{"compound": "wurtzite GaN", "space_group": "P63mc", "system": "S on N's site next to a vacancy of N, charge +1, C1 symmetry", "method": "HSE06 at r2SCAN's lattice", "interatomic distance d_S–Ga from the defect S, averaged over 4 adjacent Ga atoms [Å]": 2.283}